Simulation summary

With r2SCAN meta-GGA, we obtain for lead replacing gallium (site 1 of 3) in Y2RhNi3Ga4 intermetallic (space group No. 21) (1-in-12 replacement) a substitution energy of 1.25 eV. With r2SCAN meta-GGA, we obtain for magnesium replacing platinum in orthorhombic PtSi (1-in-16 replacement) a substitution energy of 1.88 eV.